DFT results

monoclinic B2Ba2CaO6 [C2/m] (-2% (001) biaxial strain) was studied in PBE+D4, where its computed smallest direct gap equals 4.207 eV.
monoclinic CuInO8W2 [C2/c] (+1% (001) biaxial strain) was studied in GLLB-SC, where its computed smallest direct gap equals 1.807 eV.
Within optB88-vdW, trigonal CsO8P2Sb [P-3] is found to have a computed smallest direct gap of 2.611 eV.
WO3 [P4/nmm] (+3% uniaxial strain along [110]) was studied in HSE06@PBE, where its computed smallest direct gap equals 2.143 eV. Experimentally, unstrained WO3 (P21/c) has a smallest direct gap of 3.5 eV (direct optical gap, photoelectrochemical).
Within revPBE, rhombohedral LiNaNb2O6 [R3] (at a pressure of 8 GPa) is found to have a computed smallest direct gap of 3.365 eV.
Within PBE, rhombohedral Al4As4GaP [R3m] (-2% (0001) biaxial strain) is found to have a computed smallest direct gap of 1.413 eV.
trigonal LiNbO3 (uniaxial [1-100] strain of +0.5%) was studied in HSE06@PBE, where its computed smallest direct gap equals 5.468 eV. Measurements on unstrained LiNbO3 (R3c) find a smallest direct gap of 3.8 eV (single crystal, optical absorption).
Within HSE06, AlB3P4 [Amm2] is found to have a computed smallest direct gap of 1.220 eV.
orthorhombic K2MgO2 [Immm] (at the lattice parameters of K2PdO2) was studied in HSE06@PBE, where its computed smallest direct gap equals 2.662 eV.
TlCl [Fm-3m] (+0.75% uniaxial strain along [001]) was studied in GW (G₀W₀@PBE), where its computed smallest direct gap equals 3.965 eV. Experiment gives unstrained TlCl (CsCl structure, Pm-3m) a smallest direct gap of 3.41 eV (4.2 K, X6+ to X6-).
Pb2ZrTiO6 [I4mm] (+2.4% uniaxial strain along [001], other dimensions held) was studied in PBEsol, where its computed smallest direct gap equals 2.680 eV.
orthorhombic BiNbO6Sn2 [Pmm2] (at the lattice parameters of Pb2BiNbO6) was studied in r2SCAN+rVV10, where its computed smallest direct gap equals 2.045 eV.